Simulation summary

At the LAK on r2SCAN geometries level, an O atom (bonded to 2 Ga; to 1 In and 2 Ga without the defect; 2.58 Å from the defect) at an O vacancy holding one H (charge -1; as H on metal; the missing O was bonded to 1 In, 1 Ga and 1 Zn; nearest metals In at 2.2 Å, In at 2.6 Å, Ga at 3.3 Å, Zn at 3.6 Å and Ga at 3.8 Å) in amorphous In-Ga-Zn oxide (In:Ga:Zn = 2:1:1) (remark: such values missed their lab check; a learned potential made the glass; it may ionize in a larger cell; metals trap two of the electrons, and in HSE06 such forms are almost never as stable as charge +1; includes a lasting rearrangement of the glass) shows a ¹⁷O quadrupole coupling constant (C_Q) of 3.95 MHz.
According to CCSD(T)//PBE0-D3(BJ), the gas-phase reaction Al(C2H5)Br2 → Al(C2H5)Br + Br (remark: not checked against measurements) has a molar reaction enthalpy at 298 K of 425.4 kJ mol⁻¹.
According to GGA-PBEsol, interstitial C solute at an asymmetric Σ23 40.5° grain boundary in bcc Mo with (5 -14 3)/(-5 -13 6) boundary planes (MLIP stability rank 3/82 (rank 1 most stable), solute coverage 0.66 atoms/nm²) (remark: not checked against measurements) has a solute segregation energy with respect to the most stable solute site in bulk Mo (negative for attraction) of -2.26 eV.
At the GGA-PBEsol level, (Sc, Ta) co-doped anatase TiO$_{2}$ (2 Sc_Ti + 2 Ta_Ti in 8 f.u.) (lowest-energy configuration in the search, zero-stress geometry, symmetry P-1, a ≤ b along the parent anatase axes) (remark: the same calculation in r2SCAN+rVV10 missed its lab check) shows a soft-mode frequency along the a axis of 53 cm^-1, a soft-mode wavenumber along b of 115 cm^-1, an ω$_{soft}$ (E ∥ c) of 115 cm^-1, a soft-mode dielectric strength normalised to the sum over all polar phonons (E ∥ a) of 0.23, a proportion of the ionic dielectric response along b arising from the soft phonon of 0.49 and a fraction of the c-axis ionic permittivity due to the soft mode of 0.11.